Calculated properties

Calculations on N substituting for O, with F added, near the a-Al2O3/a-InGaZnO4 interface (depth in a-InGaZnO4 = 0.2 Å, relative to interface 1) with HSE (remark: one site in one model; not checked against measurements) yield an E_b(F) at constant q = 0 (vs. free F atom, E_b > 0 means bound) of 2.67 eV and an E_b(F) at constant q = -1 (vs. free F atom, E_b > 0 means bound) of 2.26 eV.